WC run on Co7Mn (space group Fm-3m, cubic) finished: net magnetic moment μ = 1.47 μ_B/atom
GGA-PBEsol run on Cu2F4Li (space group Fd-3m, cubic) finished: net magnetic moment μ = 0.14 μ_B/atom
r²SCAN run on CoMnPdV (space group Pmmm, orthorhombic) (remark: doubtful) finished: net magnetic moment μ = 0.70 μ_B/atom
r²SCAN run on RuNi5Cu2 (space group P-6m2), at 10 GPa finished: net magnetic moment μ = 0.54 μ_B/atom
r²SCAN run on CaFe2O5Y (space group P4/mmm, tetragonal) finished: net magnetic moment μ = 0.94 μ_B/atom
r²SCAN run on Fe3Mn2Ni2 (space group I4mm, tetragonal), -1% (110) biaxial strain (remark: doubtful) finished: net magnetic moment μ = 1.28 μ_B/atom
rVV10 run on C4H8CuN2O4 (space group P2_1/c, monoclinic), at a pressure of 6 GPa finished: net magnetic moment μ = 0.05 μ_B/atom
WC run on MnSn2 (space group I4/mcm), +2.4% uniaxial strain along [001] finished: net magnetic moment μ = 0.69 μ_B/atom
HSE run on CrHfN6Zr4 (space group C2/m, monoclinic) finished: net magnetic moment μ = 0.15 μ_B/atom
EV93 run on Co5FeGe3 (space group P6_3/mcm, hexagonal) finished: net magnetic moment μ = 0.55 μ_B/atom
HISS run on Ge4Mn2Sc (space group I4/mmm, tetragonal) finished: net magnetic moment μ = 1.15 μ_B/atom
GGA-PBEsol run on CoMn3Ni4 (space group I4/mmm, tetragonal) finished: net magnetic moment μ = 0.82 μ_B/atom